DFT results

Task: estimate the PBEsol+DMFT result for beta-AuTi3.
Answer: largest long-lived d-shell local moment in the paramagnetic state 0.196 μ_B, largest instantaneous d-shell magnetic moment 1.665 μ_B and m*/m_band 1.230

Q: What does PBEsol+DMFT give for orthorhombic BCCo4Sc2Si2 (space group Amm2, #38)?
A: The largest long-lived d-shell local moment in the paramagnetic state is 0.092 μ_B, the largest instantaneous d-shell magnetic moment is 1.395 μ_B and the m*/m_band is 1.196.

Q: What does PBEsol+DMFT give for cubic Co2InSc (space group Fm-3m, #225)?
A: The largest long-lived d-shell local moment in the paramagnetic state is 0.193 μ_B, the largest instantaneous d-shell magnetic moment is 1.422 μ_B and the m*/m_band is 1.506.

Task: estimate the PBEsol+DMFT result for rhombohedral C2NbTa (space group R3m, #160).
Answer: largest long-lived d-shell local moment in the paramagnetic state 0.060 μ_B, largest instantaneous d-shell magnetic moment 1.659 μ_B and m*/m_band 1.035

Q: What does PBEsol+DMFT give for WRh3 (space group I4/mmm) (at 5 GPa)?
A: The largest long-lived d-shell local moment in the paramagnetic state is 0.136 μ_B, the largest instantaneous d-shell magnetic moment is 1.277 μ_B and the m*/m_band is 1.149.

Task: estimate the PBEsol+DMFT result for NaAu3TiS4 (space group P-43m).
Answer: largest long-lived d-shell local moment in the paramagnetic state 0.000 μ_B and largest instantaneous d-shell magnetic moment 1.527 μ_B

Q: What does PBEsol+DMFT give for Ni3Sb (space group P63/mmc)?
A: The largest long-lived d-shell local moment in the paramagnetic state is 0.089 μ_B, the largest instantaneous d-shell magnetic moment is 0.975 μ_B and the m*/m_band is 1.508.

Task: estimate the PBEsol+DMFT result for cubic Co2LiSn (space group Fm-3m, #225) (at the lattice parameters of Co2FeSn).
Answer: largest long-lived d-shell local moment in the paramagnetic state 0.294 μ_B, largest instantaneous d-shell magnetic moment 1.421 μ_B and m*/m_band 1.724

Task: estimate the PBEsol+DMFT result for MgNbVO2F8 (space group Cm) (+2.4% uniaxial strain along [100]).
Answer: largest long-lived d-shell local moment in the paramagnetic state 0.000 μ_B and largest instantaneous d-shell magnetic moment 1.373 μ_B

Q: What does PBEsol+DMFT give for RuPt (space group P4/mmm) (+6.75% shear strain between [100] and [001])?
A: The largest long-lived d-shell local moment in the paramagnetic state is 0.261 μ_B, the largest instantaneous d-shell magnetic moment is 1.621 μ_B and the m*/m_band is 1.208.

Task: estimate the PBEsol+DMFT result for TaRuRhGa (space group F-43m).
Answer: largest long-lived d-shell local moment in the paramagnetic state 0.167 μ_B, largest instantaneous d-shell magnetic moment 1.476 μ_B and m*/m_band 1.148

Q: What does PBEsol+DMFT give for orthorhombic AsCoTe (space group Pmn21, #31)?
A: The largest long-lived d-shell local moment in the paramagnetic state is 0.081 μ_B, the largest instantaneous d-shell magnetic moment is 1.332 μ_B and the m*/m_band is 1.202.

Task: estimate the PBEsol+DMFT result for HfV3P2 (space group I4mm) (-1.5% biaxial strain in the (110) plane).
Answer: largest long-lived d-shell local moment in the paramagnetic state 0.465 μ_B, largest instantaneous d-shell magnetic moment 1.943 μ_B and m*/m_band 1.292

Q: What does PBEsol+DMFT give for orthorhombic C2NVW2 (space group Amm2, #38)?
A: The largest long-lived d-shell local moment in the paramagnetic state is 0.046 μ_B, the largest instantaneous d-shell magnetic moment is 1.716 μ_B and the m*/m_band is 1.102.

Task: estimate the PBEsol+DMFT result for rhombohedral Mg2Ti3 (space group R-3m, #166) ((0001)-plane biaxial strain: -2.4%).
Answer: largest long-lived d-shell local moment in the paramagnetic state 0.619 μ_B, largest instantaneous d-shell magnetic moment 1.836 μ_B and m*/m_band 1.478

Q: What does PBEsol+DMFT give for α-O4Sr2V?
A: The largest long-lived d-shell local moment in the paramagnetic state is 0.691 μ_B, the largest instantaneous d-shell magnetic moment is 1.576 μ_B and the m*/m_band is 2.134.

Task: estimate the PBEsol+DMFT result for PtMn (space group Pm-3m) (on the lattice of NiMn).
Answer: largest long-lived d-shell local moment in the paramagnetic state 3.564 μ_B and largest instantaneous d-shell magnetic moment 3.714 μ_B

Q: What does PBEsol+DMFT give for tetragonal IrNiSb (space group P4/nmm, #129)?
A: The largest long-lived d-shell local moment in the paramagnetic state is 0.004 μ_B, the largest instantaneous d-shell magnetic moment is 0.936 μ_B and the m*/m_band is 1.131.

Q: What does PBEsol+DMFT give for Ca2Rh3Zn (space group R-3m)?
A: The largest long-lived d-shell local moment in the paramagnetic state is 0.111 μ_B, the largest instantaneous d-shell magnetic moment is 1.086 μ_B and the m*/m_band is 1.210.

Task: estimate the PBEsol+DMFT result for tetragonal PdRh2Zn3 (space group P4/mmm, #123).
Answer: largest long-lived d-shell local moment in the paramagnetic state 0.068 μ_B, largest instantaneous d-shell magnetic moment 1.042 μ_B and m*/m_band 1.129

Q: What does PBEsol+DMFT give for ZnZrRh (space group P4/nmm)?
A: The largest long-lived d-shell local moment in the paramagnetic state is 0.035 μ_B, the largest instantaneous d-shell magnetic moment is 1.146 μ_B and the m*/m_band is 1.035.

Q: What does PBEsol+DMFT give for tetragonal Ge2HfRu2 (space group I4/mmm, #139)?
A: The largest long-lived d-shell local moment in the paramagnetic state is 0.039 μ_B, the largest instantaneous d-shell magnetic moment is 1.440 μ_B and the m*/m_band is 1.077.

Q: What does PBEsol+DMFT give for rhombohedral NTi2 (space group R-3m, #166)?
A: The largest long-lived d-shell local moment in the paramagnetic state is 0.129 μ_B, the largest instantaneous d-shell magnetic moment is 1.555 μ_B and the m*/m_band is 1.204.

Task: estimate the PBEsol+DMFT result for PdNiSb (space group F-43m).
Answer: largest long-lived d-shell local moment in the paramagnetic state 0.087 μ_B, largest instantaneous d-shell magnetic moment 0.969 μ_B and m*/m_band 1.266

Q: What does PBEsol+DMFT give for monoclinic N3VZr2 (space group C2/m, #12)?
A: The largest long-lived d-shell local moment in the paramagnetic state is 2.054 μ_B and the largest instantaneous d-shell magnetic moment is 2.482 μ_B.

Task: estimate the PBEsol+DMFT result for cubic perovskite BaNbO3 (space group Pm-3m, #221).
Answer: largest long-lived d-shell local moment in the paramagnetic state 0.184 μ_B, largest instantaneous d-shell magnetic moment 1.485 μ_B and m*/m_band 1.221

Task: estimate the PBEsol+DMFT result for hexagonal Au5Mn (space group P-62m, #189) (+4.5% shear deformation between [0001] and [1-100]).
Answer: largest long-lived d-shell local moment in the paramagnetic state 3.945 μ_B and largest instantaneous d-shell magnetic moment 4.021 μ_B

Task: estimate the PBEsol+DMFT result for cubic PdPtSi (space group F-43m, #216).
Answer: largest long-lived d-shell local moment in the paramagnetic state 0.019 μ_B, largest instantaneous d-shell magnetic moment 0.755 μ_B and m*/m_band 1.014

Task: estimate the PBEsol+DMFT result for tetragonal AlMoV2 (space group P42/mmc, #131).
Answer: largest long-lived d-shell local moment in the paramagnetic state 0.348 μ_B, largest instantaneous d-shell magnetic moment 1.907 μ_B and m*/m_band 1.300

Task: estimate the PBEsol+DMFT result for trigonal BaO8PdV2 (space group P-3, #147) ((11-20)-plane biaxial strain: -1%).
Answer: largest long-lived d-shell local moment in the paramagnetic state 0.036 μ_B and largest instantaneous d-shell magnetic moment 1.107 μ_B

Q: What does PBEsol+DMFT give for tetragonal F4Tl2V (space group I4/mmm, #139) (+2.4% biaxial strain in (001), no Poisson relaxation)?
A: The largest long-lived d-shell local moment in the paramagnetic state is 2.958 μ_B and the largest instantaneous d-shell magnetic moment is 2.998 μ_B.

Task: estimate the PBEsol+DMFT result for cubic NbPt3 (space group Pm-3m, #221) ((001)-plane biaxial strain: +0.5%).
Answer: largest long-lived d-shell local moment in the paramagnetic state 0.373 μ_B, largest instantaneous d-shell magnetic moment 1.742 μ_B and m*/m_band 1.177